Calculated properties

amorphous SiO2 with 4.1 OH per nm², RuO4 adsorbed on a full inhibitor layer of benzotriazole (bound by benzotriazole + OH* → C6H4N3* + H2O; 2.1 per nm²), 1.45 nm² cell, gas at 10 Pa by transition-state theory on optB88-vdW//r2SCAN+rVV10 (remark: not checked against measurements; one patch of a glass that a learned potential made; the slab has a lower form; with estimated vibrations) => log10 of the equilibrium fractional coverage by the intact molecule at 250 °C, ignoring reactions -5.2